Zr4PbC2Se (P-6m2, no. 187); MACE-MPA-0 (machine-learned potential); Voigt–Reuss–Hill shear modulus 69.20 GPa; VRH-averaged elastic modulus E 175.9 GPa; elastic modulus C11 233.9 GPa; elastic modulus C12 78.88 GPa; elastic modulus C13 78.52 GPa; elastic modulus C33 214.4 GPa